At the r2SCAN level, InAl7N2Sb6 in Pmm2 (remark: doubtful: it relaxed to a cell whose proportions differ from the given one's by over 8%) shows an E_f of -0.12 eV per atom. At the GFN1-xTB (tight binding) level, orthorhombic B3 N4 Sb1 in Amm2, No. 38 shows a near-Fermi-level density of states (DOS, window half-width ≈ 0.2 eV) of 0.162 states/eV per atom. At the r2SCAN level, hexagonal Al6 Fe1 Zn2 in P-62m, No. 189 (+1% (0001) biaxial strain, out-of-plane dimension fixed) shows an avg. NN distance rNN of 2.538 angstrom, a shortest bond length from Fe to its first coordination sphere of 2.435 angstrom and a d_max from Fe to its first coordination shell of 2.598 angstrom. According to PBEsol, tetragonal Rh1 Ru1 Ti6 in I4/mmm, No. 139 (in the Zr6RuRh lattice) has a B0 of 46 GPa.